Calculated properties

[DFT (LDA)] GeBiSbTe4 (R3m), isolated sheet, 1L nanosheet: calculated band gap E_g = 0.85 eV [measured: bulk GeBiSbTe4 (trigonal, R-3m): band gap 0.2 eV]